First-principles data

PET-OMat-S (machine-learned potential) run on YTiF6 (Fm-3m) (remark: without LO-TO splitting) finished: ω_max(Γ) = 613 1/cm
PBEsol run on Sc2GeSb (R-3m), with the lattice vectors of Sc2SnSb (remark: without LO-TO splitting) finished: ω_max(Γ) = 223 1/cm
PET-MAD-S 1.6 (machine-learned potential) run on ZnSc2SnN4 (I-4) finished: frequency of the lowest Γ-point optical mode (negative values denote imaginary frequencies) = 162.5 1/cm
PBEsol run on Ta4InGeN2 (P-6m2), on the lattice of V4InGeN2 finished: phonon-induced electrical resistivity parallel to the basal plane at room temperature = 23.14 μΩ cm, phonon resistivity ρ_ph parallel to c at room temperature = 96.32 μΩ cm, λ = 0.776, electron mean free path at room temperature = 3.713 nm
vdW-DF3-opt2 run on VNb2W3 (P4/mmm) finished: V/N = 16.0 Å3/atom
PBEsol run on beta-MnB, under biaxial strain of +1% in the (100) plane (remark: without LO-TO splitting) finished: ω_max(Γ) = 757 1/cm
HSE06 run on HgAs2S4 (C2/m) finished: mass density = 4.658 g cm⁻³, average distance from each atom to its closest neighbor = 2.287 Å, unit cell dimension a = 14.75 Å, unit-cell edge length b = 3.729 Å, c = 14.13 Å, lattice angle β of the conventional cell = 118.6 deg
r2SCAN run on In4AlAs3Sb2 (R3m), under biaxial strain of +1.5% in the (0001) plane (remark: without LO-TO splitting) finished: ω_max(Γ) = 315 1/cm